{"compound": "V4NbB4", "space_group": "I4/m", "system": "keeping the V4NbC4 lattice", "method": "DFT (PBEsol)", "density of states within about 0.2 eV of the Fermi energy [states/eV per atom]": 0.480}
{"compound": "Ca2RhPt3", "space_group": "R-3m", "method": "HISS", "density of states within about 0.2 eV of the Fermi energy [states/eV per atom]": 0.321}